## amorphous Ga-Zn oxide (Ga:Zn = 1:5), Zn atom (bonded to 4 O; to 3 O without the defect; 3.98 Å from the defect) at an O vacancy (charge 0; the missing O was bonded to 1 Ga and 3 Zn; nearest metals Zn at 1.6 Å, Ga at 1.6 Å, Zn at 2.4 Å, Zn at 2.4 Å and Ga at 3.2 Å)
r2SCAN meta-GGA results
remark: not checked against measurements; a learned potential made the glass; with the core hole its sign may differ
initial-state Zn 1s binding-energy shift (relative to its element's mean in the defect-free film): 0.53 eV
initial-state Zn 1s binding-energy shift (relative to the same atom without the defect): -0.15 eV

## amorphous Ga-Zn-O with Ga:Zn = 1:1, Zn atom (bonded to 4 O; 3.63 Å from the defect) at an O vacancy holding one H (charge -1; as H on metal; the missing O was bonded to 2 Ga and 1 Zn; nearest metals Ga at 1.8 Å, Ga at 1.8 Å, Zn at 2.4 Å, Zn at 3.0 Å and Zn at 3.3 Å)
r2SCAN meta-GGA results
remark: not checked against measurements; a learned potential made the glass; metals trap two of the electrons; without the cell's charged background, about 0.2 eV higher per unit of positive charge; with the core hole its sign may differ
initial-state Zn 1s binding-energy shift (relative to its element's mean in the defect-free film): 0.23 eV
initial-state Zn 1s binding-energy shift (relative to the same atom without the defect): -0.16 eV